## FrCaCO₃F (P6̄2m)
HSE06 results
calculated minimum vertical gap between the valence and conduction bands: 6.12 eV
calculated band gap in the presence of spin-orbit coupling: 6.11 eV
calculated Eg^dir (with SOC): 6.11 eV

## Cu₃ErBa₂O₆ (P4/mmm)
r2SCAN results
Néel temperature excluding 4f moments: 221 K
magnetic ordering temperature in the mean-field approximation with 4f moments omitted: 379 K
Curie-Weiss temperature ΘCW (4f moments not included): -331 K
bandwidth of the spin-wave dispersion: 455 meV
spin-wave velocity vsw (maximum): 140 km/s
slowest spin-wave velocity vsw: 7.2 km/s

## Sr₂SbCl (I4₁/amd)
r²SCAN+rVV10 shifted to the HSE06 gap results
calculated onset energy in excess of the band gap Eg: 0.05 eV
optical absorption edge at 10 μm⁻¹ (direct transitions only): 2.24 eV
optical absorption coefficient for vertical transitions at a wavelength of 589 nm: 7.5 per μm
photovoltaic efficiency limit of a 0.5 μm film from direct optical transitions: 31.1 %

## Ni3Co3Se8 (R-3m)
r2SCAN results
average QTAIM atomic volume of Ni: 12.8 Å3
average QTAIM atomic volume of Co: 10.2 Å3
average QTAIM atomic volume of Se: 21.2 Å3

## IrNb3S8 (C2/m)
r²SCAN+rVV10 results
Im ε_inter at ħω = 3 eV: 5.4
Im ε_inter at ħω = 5 eV: 9.7

## Pt₄Pd₂V (C2/m)
r2SCAN results
E_form: -0.28 eV/atom

## SnIn₃ (Fm3̄m)
r2SCAN results
ε′(633 nm): -48
absorptive part ε2 of the complex permittivity for 633 nm light: 22

## AlPt₇Sr₂P₃ (I4̄m2)
r2SCAN results
Im ε_inter at ħω = 0.5 eV: 46
Im ε_inter at ħω = 0.75 eV: 39
Im ε_inter at ħω = 1 eV: 37
Im ε_inter at ħω = 1.25 eV: 31
Im ε_inter at ħω = 1.5 eV: 29
Im ε_inter at ħω = 2 eV: 19

## Zr2Co5AlB2 (P4/mbm)
r2SCAN results
shear modulus: 120 GPa
modulus of elasticity in tension: 300 GPa
Poisson's ratio: 0.25
calculated density: 7.60 g/cm3
B: 204 GPa
universal anisotropic index: 0.15

## ScY₂Na₃O₆ (C2/m)
r2SCAN results
density-of-states mass of conduction electrons: 1.7 mₑ
effective density of states in the conduction band at room temperature: 5.7e+19 per cm³
energy separation between the two lowest conduction bands: 0.47 eV
valence-band hole effective mass: 3.0 mₑ
effective hole mass for density of states calculations: 9.0 mₑ
valence-band effective DOS at room temperature: 6.7e+20 per cm³

## Ag2SnTeS2 (Imm2)
r²SCAN+rVV10 results
∂Eg/∂p: 16.5 meV/GPa
calculated slope of Eg versus the natural logarithm of volume: -0.85 eV
calculated dE_g^dir/d ln V: -0.85 eV
B: 51.6 GPa

## Pb₂PO₄I (P2₁/c)
r2SCAN results
shear modulus: 15.3 GPa
modulus of elasticity in tension: 38.8 GPa
Poisson's ratio: 0.27
calculated density: 6.52 g/cm3
B: 25.9 GPa
universal anisotropic index: 1.8

## Cr2CoPt8 (C2/m)
r2SCAN results
largest sphere-integrated spin magnetic moment: 2.99 μ_B

## ThAgFrS₃ (Cmcm)
HSE06 results
calculated energy gap: 3.29 eV

## Pt₄IrCo₃ (Pmma)
r2SCAN results
dNN(Co–Pt): 2.64 angstrom
nearest-neighbour Pt–Pt distance: 2.65 angstrom
dNN(Co–Ir): 2.67 angstrom

## UTl₄Te₅ (I4/m)
r²SCAN+rVV10 results
average QTAIM atomic volume of Tl: 29.7 Å3
average QTAIM atomic volume of U: 23.5 Å3
average QTAIM atomic volume of Te: 40.4 Å3